First-principles data

When Ba3PbNd8Pd4O20 in Pnc2 (element: Pb) is calculated with r²SCAN, harmonic, the frequency of the lowest-lying optic mode at the Brillouin-zone centre (r²SCAN, imaginary taken as negative) is -19 cm⁻¹, the maximum Γ-point phonon frequency ω_max (r²SCAN, no non-analytic term correction) is 683 cm⁻¹, the DFT (r2SCAN) frequency of the lowest-lying period-doubling lattice mode (imaginary taken as negative) is -14 cm⁻¹, the softest unstable phonon frequency calculated with the r2SCAN functional (negative, or 0 if there is none) is -19 cm⁻¹ and the maximum phonon frequency (r2SCAN) is 683 cm⁻¹.